ZrVO4 in I4_1md
functional: r²SCAN+U
D_calc: 5.03 g/cc

Sc3Sn in P6_3/mmc
functional: r2SCAN meta-GGA
logarithmic volume derivative of the magnetic moment: 0.41
B: 71.9 GPa

β-CsCoO2
functional: r²SCAN+U
EFG tensor eigenvalue Vzz for Cs: 7.00 ×10²¹ V/m²
asymmetry parameter of the electric field gradient at Cs: 0.35
absolute value of eQV_zz/h at the cesium nucleus: 0.581 MHz
highest pure quadrupole resonance frequency of cesium: 0.123 MHz
EFG tensor eigenvalue Vzz for Co: 14.5 ×10²¹ V/m²
asymmetry parameter of the electric field gradient at Co: 0.72

TlU2O6 in Imma
functional: HSE06 hybrid DFT
computed E_gap: 2.88 eV

La2IrB10 in Pbam
functional: r2SCAN meta-GGA
formation energy: -0.68 eV atom⁻¹

EuPdGe3 in I4mm
functional: r²SCAN+U
average spin moment per Eu atom including induced moments: 7 μ_B

La2NiPdZn4 in Amm2
functional: r2SCAN meta-GGA
imaginary part of the interband dielectric function at 3 eV: 12
imaginary part of the interband dielectric function at 5 eV: 5.8

Sc3Rh2In3 in P-62m
functional: r2SCAN meta-GGA
shear modulus of elasticity: 42.4 GPa
Young's modulus: 111 GPa
Poisson's ratio (μ): 0.31
D_calc: 7.20 g/cc
B: 98.2 GPa
universal anisotropy index A^U: 0.37

Sc3Pd3In2Sn in Amm2
functional: r2SCAN meta-GGA
formation energy: -0.85 eV atom⁻¹

TiAu4Al in C2/m
functional: r2SCAN meta-GGA
mean Bader basin volume V_Bader of Ti: 9.7 Å3
mean Bader basin volume V_Bader of Au: 20.7 Å3
mean Bader basin volume V_Bader of Al: 7.1 Å3

Ba5Nd8Mn4O21 in I4/m
functional: HSE06 hybrid DFT
remark: 4f levels left out
computed E_gap: 3.08 eV

Sc2Mo in P4/nmm
functional: r2SCAN meta-GGA
magnetic moment: 0.21 Bohr magnetons per atom

C6H4CuN2O10 in C2/c
functional: r²SCAN+rVV10
effective mass of holes at 7° to the bc-plane normal: 1.8 m0

C16H20FeN14S2 in P-1
functional: r²SCAN+rVV10
mean Bader basin volume V_Bader of Fe: 8.0 Å3
mean Bader basin volume V_Bader of C: 8.7 Å3
mean Bader basin volume V_Bader of N: 12.8 Å3
mean Bader basin volume V_Bader of H: 6.0 Å3
mean Bader basin volume V_Bader of S: 33.2 Å3

CaNiGeN in P4/nmm
functional: r2SCAN meta-GGA
EFG tensor eigenvalue Vzz for Ca: 2.21 ×10²¹ V/m²
asymmetry parameter of the electric field gradient at Ca: 0.00
absolute value of eQV_zz/h at the calcium nucleus: 2.18 MHz
highest pure quadrupole resonance frequency of calcium: 0.468 MHz
EFG tensor eigenvalue Vzz for Ni: 0.21 ×10²¹ V/m²
asymmetry parameter of the electric field gradient at Ni: 0.00

BaSiP2 in C2/c
functional: HSE06 hybrid DFT
computed smallest direct band-gap energy Eg,dir: 1.45 eV
computed fundamental gap including spin–orbit effects: 1.43 eV